Calculated properties

Within transition-state theory on optB88-vdW//r²SCAN+rVV10, the reaction SiH3(NSi2H6) → SiH2(NSi2H6)* + H* at a full inhibitor layer of aniline (bound by aniline → C6H6N* + ½ H2; 4.5 per nm²) on clean (100) surface of TiN (surface cell area 1.78 nm², p = 10 Pa) (remark: not checked against measurements; with estimated vibrations) is found to have a common logarithm of the rate coefficient for the reverse process (per second) at 250 °C of 13.0 and a log10 of the reactive sticking coefficient at 250 °C of -22.0.
Within transition-state theory on rev-vdW-DF2//r²SCAN+rVV10, the reaction C8H17S* → C8H17* + S* at a full inhibitor layer of 1-octanethiol (bound by OctSH → C8H17S* + ½ H2; 6.1 per nm²) on bare tungsten(110) (surface cell area 1.48 nm²) (remark: r2SCAN+rVV10 missed its lab check on layers' densities and losses; the products may lie far above their lowest places; with estimated vibrations) is found to have a common logarithm of the rate coefficient for the reverse process (per second) at 250 °C of 9.5.
The reaction [C6H5N]H* + Hf(NMe2)4 → [C6H5N]Hf(NMe2)3* + HNMe2 (Hf(NMe2)4 = tetrakis(dimethylamido)hafnium) at a full inhibitor layer of aniline (bound by aniline → C6H6N* + ½ H2; 3.3 per nm²) on bare ruthenium(10-10) (surface cell area 0.92 nm², p = 10 Pa) was studied in transition-state theory on r²SCAN+rVV10 (remark: not checked against measurements; r2SCAN+rVV10's magnetism here may be an artefact; with estimated vibrations), where its common logarithm of the rate coefficient for the reverse process (per second) at 250 °C equals 6.8 and its log10 of the reactive sticking coefficient at 250 °C equals -16.0.
The reaction Ru(tmm)(CO)3 → Ru(tmm)(CO)2* + CO* (Ru(tmm)(CO)3 = tricarbonyl(trimethylenemethane)ruthenium) at a full inhibitor layer of imidazole (bound by imidazole → C3H3N2* + ½ H2; 6.1 per nm²) on bare copper(111) (surface cell area 1.48 nm², p = 10 Pa) was studied in transition-state theory on optB88-vdW//r²SCAN+rVV10 (remark: not checked against measurements; a higher saddle may lie on the way; a product has no bond to the surface, and might desorb; a surface atom is drawn up, over an unknown barrier; from a constrained structure, not a true saddle; with estimated vibrations), where its common logarithm of the rate coefficient for the reverse process (per second) at 250 °C equals 3.2.
Within transition-state theory on HSE06-D3(BJ)//r²SCAN+rVV10, the reaction [C6H6N]* + GaCl3 → Cl* + [C6H6N]GaCl2 at a full inhibitor layer of aniline (bound by aniline + OH* → C6H6N* + H2O; 4.2 per nm²) on amorphous HfO2 with 6.7 OH per nm² (1.19 nm² cell, gas at 10 Pa) (remark: not checked against measurements; from a constrained structure, not a true saddle; in the adsorbed product the ligand only bridges to the surface; one patch of a glass that a learned potential made; the top may be a constrained point on the way into the layer; with estimated vibrations) is found to have a common logarithm of the rate coefficient for the reverse process (per second) at 250 °C of 1.0.